DFT results

crystal, system, method, remark, result
regular Al-Sn bond near the interface of amorphous Al2O3 on SnO(001), "0.7 Å into the SnO from interface 1, total charge 0, reaction: Al-Sn + H2O → Al-OH + H-Sn", RPBE + transition-state theory with a kT/h prefactor, one path at one site in one model; an end point may not be fully relaxed; not checked against measurements, log10 of the zero-point-corrected reverse rate per second (at 125 °C) -7.0; log10 of the zero-point-corrected reverse rate per second (at 400 °C) 1.4
H2* + F* → HF* + H* over Mo(110) at an F precoverage of 7.1 per nm², periodic surface cell of 1.12 square nanometres, rev-vdW-DF2, "this method missed its lab check on clean surfaces' barriers; the layer rearranges into a higher form than its reference, and a lower one may exist", activation barrier from the separately adsorbed reactants 0.76 eV
Ni_4 cluster adsorbed on a freestanding MoS2 monolayer with a top-side S vacancy concentration of 1/16, lowest-energy 3D or upright configuration, r2SCAN+rVV10, -, shortest Ni-Ni distance within the cluster 2.30 Å; shortest distance to a surface S atom 2.23 Å; net Bader charge on the cluster 0.60 e; net Hirshfeld spin moment on the cluster 2.4 μB; adhesion energy against the free cluster frozen in this shape (positive if bound) 7.36 eV
amorphous InZnO_x (In/Zn = 1/5), "O atom (bonded to 4 Zn; to 1 In and 3 Zn without the defect; 3.79 Å from the defect) at an O vacancy (charge 0; the missing O was bonded to 3 In and 2 Zn; nearest metals In at 1.5 Å, Zn at 2.2 Å, Zn at 2.3 Å, In at 2.6 Å and In at 2.6 Å)", r2SCAN meta-GGA, such values missed their lab check; a learned potential made the glass, quadrupole coupling C_Q of ¹⁷O 1.82 MHz; field-gradient asymmetry η 0.72